NaGa(SO4)2 in C2/m
functional: r2SCAN shifted to the HSE06 gap
refractive index at 589 nm in a direction 19° from the a axis: 1.61
refractive index along the b axis at 589 nm: 1.61
RI at 589 nm (17° from the c axis): 1.63

C14H8Cl2N4 in P21/c
functional: r2SCAN+rVV10 shifted to the HSE06 gap
refractive index at 589 nm in a direction 7° from the a axis: 1.64
refractive index along the b axis at 589 nm: 2.02
refractive index (589 nm, nearly ⊥ ab plane): 2.10

LaMg3Bi3 in R-3
functional: r2SCAN shifted to the HSE06 gap+SOC
n(E ⊥ c) at 589 nm: 4.34
refractive index along the c axis at 589 nm: 4.11

Th2O(PO4)2 (dithorium oxide phosphate) in Cmce
functional: r2SCAN shifted to the HSE06 gap
n (E ∥ a, λ = 589 nm): 1.64
refractive index along the b axis at 589 nm: 1.72
refractive index along the c axis at 589 nm: 1.69

Rb5ErHfMo6O24 in R-3c
functional: r2SCAN shifted to the HSE06 gap
n(E ⊥ c) at 589 nm: 1.88
refractive index along the c axis at 589 nm: 1.92

NaAc4AuO8 in Cmmm
functional: r2SCAN shifted to the HSE06 gap
n (E ∥ a, λ = 589 nm): 2.10
refractive index along the b axis at 589 nm: 1.97
refractive index along the c axis at 589 nm: 2.10

BaAg2GeSe4 in I222
functional: r2SCAN+rVV10 shifted to the HSE06 gap
n (E ∥ a, λ = 589 nm): 3.00
refractive index along the b axis at 589 nm: 3.00
refractive index along the c axis at 589 nm: 2.75

C2H6S2 in P21/c
functional: r2SCAN+rVV10 shifted to the HSE06 gap
refractive index at 589 nm in a direction 11° from the a axis: 1.70
refractive index along the b axis at 589 nm: 1.82
RI at 589 nm (17° from the c axis): 1.86